(2×1)-reconstructed Si(100) surface with one Si–NH2 and one Si–H per dimer, all Si–NH2 on the same side of the row, surface N atom (bonded to 2 H and Si, and to Si of the adsorbate; level with the adsorbate-free surface's top heavy atom) beside intact adsorbed SiCl4, coverage 0.85 per nm²
functional: r2SCAN on r2SCAN+rVV10 geometries
Bader charge of N (ground state): -1.69 e
Bader charge of N (with the core hole, counting its charge): -1.50 e